Sc3PtAl3Ge2 in P-62m by r²SCAN => plasma frequency along the a axis 3.4 eV, c-axis plasma frequency 2.7 eV
Ba2SnTe3 in C2/c by r²SCAN + spin-orbit coupling => intrinsic conductivity per unit relaxation time (σ/τ) along the best-conducting principal axis at T = 900 K 0.00059 ×10¹⁸ per Ω m s, undoped electrical conductivity over relaxation time along the second principal axis at 900 K 9.8e-05 ×10¹⁸ per Ω m s, σ/τ (no doping, third principal direction, T = 900 K) 6.1e-05 ×10¹⁸ per Ω m s
MgP6N12H4 in Cmce by r²SCAN => wavenumber of the highest-lying longitudinal polar phonon 3394 cm-1
AuInTe2 in I-42m by HSE06 + spin-orbit coupling => electrical conductivity per relaxation time σ/τ of the undoped material at 900 K 0.00019 ×10¹⁸ per Ω m s